{"formula": "SbTeSe glass (atomic ratio Sb:Te:Se = 32:50:18)", "xc": "r²SCAN with HSE06's shift", "remark": "a learned potential made the glass", "refractive index at 1550 nm": 4.558}
{"formula": "amorphous Si23Ge16Sb10Te51", "xc": "r²SCAN with HSE06's shift", "remark": "a learned potential made the glass", "refractive index at 1550 nm": 3.805}
{"formula": "AgAsSe glass (atomic ratio Ag:As:Se = 10:22:68)", "xc": "r²SCAN with HSE06's shift", "remark": "a learned potential made the glass", "refractive index at 1550 nm": 3.146}
{"formula": "GeSbSe glass (atomic ratio Ge:Sb:Se = 19:27:54)", "xc": "r²SCAN with HSE06's shift", "remark": "a learned potential made the glass", "refractive index at 1550 nm": 3.512}
{"formula": "GeS glass (atomic ratio Ge:S = 43:57)", "xc": "r²SCAN with HSE06's shift", "remark": "a learned potential made the glass", "refractive index at 1550 nm": 2.599}
{"formula": "GeTeSe glass (atomic ratio Ge:Te:Se = 21:35:44)", "xc": "r²SCAN with HSE06's shift", "remark": "a learned potential made the glass", "refractive index at 1550 nm": 3.123}
{"formula": "GeSbSeS glass (atomic ratio Ge:Sb:Se:S = 36:15:44:5)", "xc": "r²SCAN with HSE06's shift", "remark": "a learned potential made the glass", "refractive index at 1550 nm": 3.706}
{"formula": "InGeTe glass (atomic ratio In:Ge:Te = 20:24:56)", "xc": "r²SCAN with HSE06's shift", "remark": "a learned potential made the glass", "refractive index at 1550 nm": 4.320}
{"formula": "amorphous As17Te45S38", "xc": "r²SCAN with HSE06's shift", "remark": "a learned potential made the glass", "refractive index at 1550 nm": 3.856}
{"formula": "AsTeS glass (atomic ratio As:Te:S = 5:16:79)", "xc": "r²SCAN with HSE06's shift", "remark": "a learned potential made the glass", "refractive index at 1550 nm": 2.519}
{"formula": "GeAsS glass (atomic ratio Ge:As:S = 20:49:31)", "xc": "r²SCAN with HSE06's shift", "remark": "a learned potential made the glass", "refractive index at 1550 nm": 3.185}
{"formula": "GeAsSe glass (atomic ratio Ge:As:Se = 21:46:33)", "xc": "r²SCAN with HSE06's shift", "remark": "a learned potential made the glass", "refractive index at 1550 nm": 3.244}
{"formula": "GeSiAsSe glass (atomic ratio Ge:Si:As:Se = 9:29:27:35)", "xc": "r²SCAN with HSE06's shift", "remark": "a learned potential made the glass", "refractive index at 1550 nm": 2.862}
{"formula": "amorphous Ge17Se63S20", "xc": "r²SCAN with HSE06's shift", "remark": "a learned potential made the glass", "refractive index at 1550 nm": 2.368}
{"formula": "AsSe glass (atomic ratio As:Se = 29:71)", "xc": "r²SCAN with HSE06's shift", "remark": "a learned potential made the glass", "refractive index at 1550 nm": 2.758}
{"formula": "amorphous Sb25Ga11Te64", "xc": "r²SCAN with HSE06's shift", "remark": "a learned potential made the glass", "refractive index at 1550 nm": 4.516}